Calculated properties

## La3Cu3Bi4 [I-43d], As replacing Bi, substituted fraction x = 1/16
r2SCAN+D3(BJ) results
substitution energy: -0.40 eV